According to r2SCAN+SOC, CaGeZn in P6_3/mmc, hexagonal has a DOS near E_F (about ±0.4 eV) of 0.229 states/eV per atom.
At the N12 level, Ir6NiRu in Cmmm, orthorhombic shows a DOS near E_F (about ±0.4 eV) of 1.145 states/eV per atom.
At the OFR2 level, Ca2Pt2Pd2P3 in I-4m2 shows a DOS near E_F (about ±0.4 eV) of 0.382 states/eV per atom.
At the PBEsol level, a neutral Ti-on-Mg antisite (site 1 of 2) in Mg4Ta3TiN8 in R-3m (32-atom cell) shows a DOS near E_F (about ±0.4 eV) of 0.291 states/eV per atom.
At the rVV10 level, a neutral Sb vacancy (3-fold site) in Sb3Se2 in R-3m (35-atom cell) shows a DOS near E_F (about ±0.4 eV) of 0.475 states/eV per atom.
At the r2SCAN level, In substituting for Rh in Sr3RhN3 in P63/m (1 in 4) shows a DOS near E_F (about ±0.4 eV) of 0.570 states/eV per atom.
According to rev-vdW-DF2, Ir2La5Sb in Fmmm, orthorhombic has a DOS near E_F (about ±0.4 eV) of 0.870 states/eV per atom.
According to r2SCAN, a nanosheet of MoTaTe4 has a DOS near E_F (about ±0.4 eV) of 0.395 states/eV per atom.
At the HISS level, a neutral zinc-on-zirconium antisite in Zn3Zr2 in P4/mbm, tetragonal (30-atom cell) shows a DOS near E_F (about ±0.4 eV) of 0.393 states/eV per atom.
According to HSE06, a neutral Ga vacancy (4-fold site) in CaAg2Ga2 in P4/nmm (30-atom cell) has a DOS near E_F (about ±0.4 eV) of 0.394 states/eV per atom.
According to PBEsol, Ag3Cu2 in I4/mmm (remark: doubtful) has a DOS near E_F (about ±0.4 eV) of 0.253 states/eV per atom.
According to r2SCAN+SOC, In8GaBi2 in Immm has a DOS near E_F (about ±0.4 eV) of 0.440 states/eV per atom.
At the PBEsol level, nitrogen-site oxygen (next to 2 Hf and 4 Ti) in Hf3N4Ti in P4/mmm, tetragonal (1 in 16) shows a DOS near E_F (about ±0.4 eV) of 0.356 states/eV per atom.
According to EV93, Al4CoCu6Ni in C2/m, monoclinic has a DOS near E_F (about ±0.4 eV) of 0.536 states/eV per atom, a spin polarization around the Fermi energy of -35.60 % and a highest spin magnetic moment among all atomic sites of 1.775 μB.
According to vdW-DF2, tellurium-site selenium (site 1 of 2) in GaS3Te4Y8 in R-3m, rhombohedral (1 in 8) has a DOS near E_F (about ±0.4 eV) of 0.407 states/eV per atom.
At the r2SCAN+rVV10 level, NiPdTi2 in Cmmm, orthorhombic shows a DOS near E_F (about ±0.4 eV) of 1.185 states/eV per atom.